Compound & Space group & Case & Method & Remark & Formation energy from the elements [eV per atom] \\
\hline
PrGeSi & Imma, no. 74 & - & PET-OMat-S (machine-learned potential) & - & -0.6 \\
Hf$_{2}$Ta$_{3}$V$_{2}$C$_{7}$ & R3m, no. 160 & - & mBEEF & doubtful: it includes the strain energy of another functional's geometry & -0.7 \\
Co$_{2}$AgAl$_{4}$ & R3m, no. 160 & - & PET-OMat-S (machine-learned potential) & - & -0.1 \\
GaB$_{5}$P$_{6}$ & P3m1, no. 156 & - & HSE06 hybrid DFT & - & -0.3 \\
CoPdNi & P3m1 & - & BEEF-vdW & doubtful: it includes the strain energy of another functional's geometry & 0.1 \\
eulytine (Bi$_{4}$Si$_{3}$O$_{12}$) & - & - & DFT-LDA & doubtful: it includes the strain energy of another functional's geometry & -2.4 \\
Nb$_{2}$Co$_{3}$Ag & Ama2, no. 40 & - & vdW-DF-cx & doubtful: it includes the strain energy of another functional's geometry & 0.1 \\
Zr$_{6}$ZnSb$_{2}$ & P$\bar{6}$2m, no. 189 & - & r2SCAN+SOC & doubtful: it includes the strain energy of another functional's geometry & -0.6 \\
Al2S2Se & C2/m & sheet, 1 layer & PET-MAD-S 1.6+D3(BJ) (machine-learned potential) & - & -1.1 \\
Rh3Co2Al5 & P2/m & - & PET-OMat-S (machine-learned potential) & - & -0.9 \\
Li$_{2}$In$_{4}$Bi$_{2}$SeS$_{3}$ & C2, no. 5 & - & PET-OMAD-S (machine-learned potential) & - & -0.5 \\
BaRh$_{2}$GaAs & I4mm, no. 107 & - & r2SCAN meta-GGA & - & -0.9 \\